Computed values

According to HSE06, the V_Pt (q = 0) defect (next to 4 Pt and 8 Ti) in Ti₅Pt₃ [#65] (periodic cell with 32 atoms) has a near-Fermi-level density of states (DOS, window half-width ≈ 0.4 eV) of 0.846 states/eV per atom. According to r2SCAN, a MgRhZn(001) slab [#139] (20.4 Å thick layer) has an E_surf of 0.81 J/m^2. At the PBEsol level, Hf₂VCN₂ [#156] shows a bulk modulus B0 of 268 GPa. At the r2SCAN level, CoNiAgAl3 [I4/mmm] shows a near-Fermi-level density of states (DOS, window half-width ≈ 0.4 eV) of 0.500 states/eV per atom, a Voigt–Reuss–Hill shear modulus of 57.99 GPa, a polycrystalline Young's modulus (Hill) of 153.6 GPa, a ΔH_mix relative to Co₂AgAl₃ (P4/mmm) and Ni₂AgAl₃ (P4/mmm) of 21.90 meV/atom, a Poisson's ratio (Voigt–Reuss–Hill average) of 0.324 and a longitudinal acoustic velocity (polycrystalline average) of 5.859 km/s. According to r2SCAN, BaIr₂Sn₂ [#139] has a near-Fermi-level density of states (DOS, window half-width ≈ 0.4 eV) of 0.344 states/eV per atom. According to PBEsol, a MnNiCu₂(100) slab [#139] (7.0 Å thick layer) has a computed Eg of 0.00 eV. According to r2SCAN, a CaLa(110) slab [#129] (7.9 Å thick layer) has an E_surf of 0.62 J/m^2. At the r2SCAN level, a LaAuO(11-20) slab [#166] (6.1 Å thick layer) shows an electron affinity χ of 2.40 eV. According to LDA, the (010) face of CaNb₂O₆ (calcium metaniobate) [#12] (7.6 Å thick layer) (remark: doubtful: it includes the strain energy of another functional's geometry) has an E_surf of 1.14 J/m^2. According to r2SCAN+SOC, MgGa₂ [#139] has a formation energy from the elements of -0.02 eV per atom. Experiment gives MgGa2 (phase not stated) a formation enthalpy of -34.2 kJ/mol (referred to solid Mg and solid Ga). According to HISS, the (11-20) surface of Cd2Zn3S2Se3 [R3m] (6.0 Å film) has an electron affinity χ of 3.49 eV. At the N12 level, the (101) surface of Ti4Rh5Al [P4/mmm] (11.5 Å film) shows a near-Fermi-level density of states (DOS, window half-width ≈ 0.2 eV) of 0.857 states/eV per atom. According to r2SCAN-L, Bi substituting for Te (site 1 of 4) in PtSTe [Pm] (1 in 8) has a near-Fermi-level density of states (DOS, window half-width ≈ 0.4 eV) of 0.261 states/eV per atom. At the MACE-MPA-0 (machine-learned potential) level, TaV3Co2 [Fmm2] shows a volume per atom of 13.4 Å3/atom. At the PBEsol level, Sc₃Ir₂Co [#65] shows a frequency of the lowest Γ-point optical mode (negative values denote imaginary frequencies) of 96.26 cm^-1. According to PBEsol, ordered In₀.₈₇₅Al₀.₁₂₅As [#119] has a lattice constant a of 8.541 angstrom and a c of 12.08 angstrom.